Computed values

| compound | system | theory | remark | result |
|---|---|---|---|---|
| SiMe3Cl adsorbed on Si(100)-(2×1), with one NH2 and one H on each dimer, and every NH2 on the same side of the row | molecularly adsorbed at 0.85 per nm² | r2SCAN+rVV10 | not checked against measurements | adsorption energy (negative if bound) -0.42 eV |
| SiI3CH2CHCH2 adsorbate on the Co/Si-terminated CoSi(100) facet | - | rev-vdW-DF2 | this method missed its lab check | adsorption energy E_ads (negative = bound) -2.40 eV; formation energy ΔE_f with respect to gaseous CH4, SiH4, HI and H2 -1.60 eV |
| SiO/Mo(110) | - | RPBE//rev-vdW-DF2 | the same calculation in rev-vdW-DF2 missed its lab check | adsorption energy E_ads (negative = bound) -2.70 eV; ΔE_f (vs. H2O(g), SiH4(g), H2(g)) -1.35 eV |
| SiHCl3 adsorbed on amorphous Si3N4 with 4.3 NH2 and 4.3 NH per nm² | molecularly adsorbed at 0.86 per nm² | r2SCAN+rVV10 | not checked against measurements; one small patch, and a learned potential made the glass; the surface is metastable, as it has a lower form | adsorption energy (negative if bound) -0.78 eV |
| acetone adsorbed on Ru(0001), with a full layer of H in fcc hollows | molecularly adsorbed at 0.99 per nm² | rev-vdW-DF2 | not checked against measurements; at best metastable, as a reacted form is lower in r2SCAN+rVV10 | adsorption energy (negative if bound) -0.34 eV |
| tricarbonyl(2,3-dimethylbutadiene)ruthenium adsorbed on amorphous SiO2 with 2.1 OSiMe3 and 2.1 OH per nm² | molecularly adsorbed at 0.69 per nm² | r2SCAN+rVV10 | not checked against measurements; one small patch, and a learned potential made the glass; the surface is metastable, as it has a lower form | adsorption energy (negative if bound) -0.75 eV |
| CH3NHCHCH2/Co(0001) | - | optB88-vdW//rev-vdW-DF2 | the same calculation in rev-vdW-DF2 missed its lab check | adsorption energy E_ads (negative = bound) -1.41 eV; ΔE_f (vs. CH4(g), NH3(g), H2(g)) 2.16 eV |
| NH2 on clean Ti(0001) | molecularly adsorbed at 0.84 per nm² | vdW-DF2 | the same calculation in r2SCAN+rVV10 missed its lab check; at best metastable, as a reacted form is lower in r2SCAN+rVV10 | adsorption energy (negative if bound) -3.90 eV |
| EtSH adsorbed on bare anatase TiO2(101) | molecularly adsorbed at 0.86 per nm² | RPBE-D3//r2SCAN+rVV10 | not checked against measurements | adsorption energy (negative if bound) -0.89 eV |
| 3-hexyne adsorbed on bare W(110) | coverage 0.88 per nm², intact | vdW-DF2 | the same calculation in r2SCAN+rVV10 missed its lab check | adsorption energy (negative if bound) -3.00 eV |
| atomic Cl adsorbed on bare tetragonal SrTiO3(001), SrO-ended | coverage 0.83 per nm² | r2SCAN+rVV10 | not checked against measurements; the real surface's reconstruction is left out | adsorption energy (negative if bound) -2.40 eV; adsorption energy relative to ½ Cl2 -1.09 eV |
| HCl adsorbed on hydroxylated monoclinic HfO2(-111), with 2.3 terminal OH, 2.3 bridging OH and 2.3 H2O per nm² | molecularly adsorbed at 0.76 per nm² | rev-vdW-DF2//r2SCAN+rVV10 | not checked against measurements; at best metastable, as a reacted form is lower in r2SCAN+rVV10 | adsorption energy (negative if bound) -0.40 eV |
| SiMe2(NMe2)2 adsorbed on fluorinated α-Al2O3(0001), with 15.3 bridging F per nm² | molecularly adsorbed at 0.73 per nm² | ωB97M-V//r2SCAN+rVV10 | not checked against measurements | adsorption energy (negative if bound) -0.53 eV |
| Rh(acac)(CO)2 adsorbed on Rh(111) precovered with 23.5 B per nm² | 1.57 nm² cell, acac: acetylacetonate | RPBE//rev-vdW-DF2 | the same calculation in rev-vdW-DF2 missed its lab check on clean surfaces; the surface itself rearranges; the layer has a lower arrangement that the search missed; the search may have missed a lower arrangement of the layer | adsorption energy E_ads (negative = bound) -1.38 eV; change in adsorbate binding energy from the clean surface (positive = weakened, negative = strengthened) -0.70 eV |
| AlMeCl2 adsorbed on bare Ir(111) | molecularly adsorbed at 0.98 per nm² | r2SCAN+rVV10 | this method missed its lab check; counts from the monomer, though the vapour can be largely dimers | adsorption energy (negative if bound) -2.33 eV |
| W(NtBu)2(NMe2)2 adsorbed on TiN(111), with a full layer of NH in the places of the next N | coverage 0.68 per nm², intact | r2SCAN+rVV10 | not checked against measurements; an idealized termination | adsorption energy (negative if bound) -0.98 eV |
| Ru(EtCp)2 adsorbed on Si0.5Ge0.5(100)-(2×1), with one H on each dimer atom | molecularly adsorbed at 0.82 per nm² | ωB97M-V//r2SCAN+rVV10 | not checked against measurements; one random arrangement of the alloy | adsorption energy (negative if bound) -0.79 eV |
| SiH2Cl2 adsorbed on hydroxylated monoclinic ZrO2(-111), with 4.5 bridging OH per nm² | coverage 0.75 per nm², intact | RPA@PBEsol//r2SCAN+rVV10 | not checked against measurements; at best metastable, as a reacted form is lower in r2SCAN+rVV10; a bond of the surface opens | adsorption energy (negative if bound) -1.49 eV |
| atomic N adsorbed on 4H-SiC(0001), with one OH on each top Si atom | coverage 1.02 per nm² | HSE06-D3//r2SCAN+rVV10 | not checked against measurements; an idealized termination; at best metastable, as a reacted form is lower in r2SCAN+rVV10 | adsorption energy (negative if bound) -0.06 eV; adsorption energy relative to ½ N2 4.84 eV |
| RhH(PF3)4 adsorbed on Si-terminated MnP-type RhSi(011) (axes b < a < c) | - | rev-vdW-DF2 | this method missed its lab check | adsorption energy E_ads (negative = bound) -0.63 eV; formation energy relative to Rh(s), HF(g), PH3(g) and H2(g) -8.13 eV |
| Al(CH3)2I adsorbed on Al-terminated Al3Ti(110) | - | rev-vdW-DF2 | this method missed its lab check; an adsorbate has partly split; some starts fell apart, so it may be short-lived | adsorption energy E_ads (negative = bound) -1.32 eV; formation energy relative to Al(s), CH4(g), HI(g) and H2(g) -1.05 eV |
| Pt(MeCp)Me3 adsorbed on bare Ge(100), with buckled dimers (p(2×2)) | molecularly adsorbed at 0.78 per nm² | ωB97M-V//r2SCAN+rVV10 | the same calculation in r2SCAN+rVV10 missed its lab check; partly dissociated, with a bond stretched by over 18%; at best metastable, as a reacted form is lower in r2SCAN+rVV10 | adsorption energy (negative if bound) -1.57 eV |
| B2H6 adsorbed on bare cubic TaN(100), distorted | coverage 0.65 per nm², intact | r2SCAN+rVV10 | this method missed its lab check; the thin slab distorts; the surface is metastable, as it has a lower form; at best metastable, as a reacted form is lower in r2SCAN+rVV10 | adsorption energy (negative if bound) -0.67 eV |
| Al(CH3)3(ads) on Al3Ta(110) with Al termination | - | r2SCAN+rVV10//rev-vdW-DF2 | the same calculation in rev-vdW-DF2 missed its lab check; some starts fell apart, so it may be short-lived | adsorption energy E_ads (negative = bound) -1.39 eV; formation energy relative to Al(s), CH4(g) and H2(g) 0.79 eV |
| MoCl5 adsorbate on a tetragonal MoSi2(112) slab with Si termination and a pre-existing Mo adlayer of 19.4 atoms nm⁻² | supercell area of 1.24 nm² | optB88-vdW//rev-vdW-DF2 | the same calculation in rev-vdW-DF2 missed its lab check on clean surfaces; the surface itself rearranges; the layer rearranges into a lower form than its reference; an adsorbed state may be short-lived; it may split as it lands | adsorption energy E_ads (negative = bound) -8.31 eV |
| OH on clean In0.5Ga0.5As(110) | molecularly adsorbed at 0.69 per nm² | RPBE-D3//r2SCAN+rVV10 | the same calculation in r2SCAN+rVV10 missed its lab check; the alloy is an ordered stand-in | adsorption energy (negative if bound) -2.45 eV |
| H2 on tetragonal WSi2(112) with Si termination | - | rev-vdW-DF2 | this method missed its lab check | adsorption energy E_ads (negative = bound) -0.06 eV |
| AlI adsorbed on Al/Rh-terminated RhAl(110) | - | rev-vdW-DF2 | this method missed its lab check | adsorption energy E_ads (negative = bound) -3.10 eV; formation energy relative to Al(s), HI(g) and H2(g) -2.61 eV |
| GaEt3 adsorbed on hydroxylated β-Ga2O3(010), with 5.8 terminal OH and 5.8 bridging OH per nm² | molecularly adsorbed at 0.73 per nm² | HSE06-D3//r2SCAN+rVV10 | not checked against measurements | adsorption energy (negative if bound) -1.26 eV |
| trimethylaluminium on clean Ni(100) | molecularly adsorbed at 1.04 per nm² | rev-vdW-DF2 | the same calculation in r2SCAN+rVV10 missed its lab check; counts from the monomer, though the vapour can be largely dimers; at best metastable, as a reacted form is lower in r2SCAN+rVV10 | adsorption energy (negative if bound) -1.75 eV |
| Si(CH3)3(N(C(CH3)(NCH3))(CH3)) on Cu(111) | - | optB88-vdW//rev-vdW-DF2 | the same calculation in rev-vdW-DF2 missed its lab check | adsorption energy E_ads (negative = bound) -1.14 eV; formation energy ΔE_f with respect to gaseous CH4, NH3, SiH4 and H2 3.68 eV |
| BuNH2 adsorbed on bare α-MoO3(010) | molecularly adsorbed at 0.77 per nm² | r2SCAN+rVV10 | - | adsorption energy (negative if bound) -0.65 eV |